{"formula": "glassy InGaZnO4", "case": "O atom (bonded to 1 In, 1 Ga and 2 Zn; 2.66 Å from the defect) at interstitial H (charge -1; as H on metal; nearest metals Zn at 1.7 Å, In at 1.8 Å, Ga at 2.9 Å, Zn at 3.0 Å and In at 3.2 Å)", "xc": "HSE06 on r2SCAN geometries", "remark": "such values missed their lab check; a learned potential made the glass; usually not the lowest form at this charge; includes a lasting rearrangement of the glass", "¹⁷O quadrupole coupling C_Q (eQV_zz/h) [MHz]": 3.68}